First-principles data

| Compound | Space group | System | Method | Remark | Result |
|---|---|---|---|---|---|
| LiAsF₆ | R3̄ | - | r²SCAN | - | formation energy -2.56 eV/atom |
| Cd₆Ag₈Pd₃Ba₂ | R3̄m | - | r²SCAN | - | bulk modulus 69 GPa |
| PbPd₅Mn₂ | C2/m | - | r²SCAN | - | shear modulus 52 GPa; Young's modulus 138 GPa |
| GaHf₂Sc₂C₃ | R3̄m | - | r²SCAN | - | shear modulus 72 GPa; Young's modulus 184 GPa |
| NdCuO3 | C2/m | (111) surface | r²SCAN | 4f levels left out | ionization energy 5.98 eV |
| CaLi₂S₂ | P3̄m1 | - | r²SCAN+rVV10 | - | net magnetic moment 0.00 μB/atom |
| AgMg₂Sc₂ | I4/mmm | - | r²SCAN+rVV10 | - | density 3.76 g/cm³; energy above competing phases 13 meV/atom; cohesive energy 3.16 eV/atom; states at Fermi level 0.69 per eV per atom |
| (0001)-oriented Pt₃ScCs surface | P3̄m1 | - | r²SCAN+rVV10 | - | work function 1.84 eV |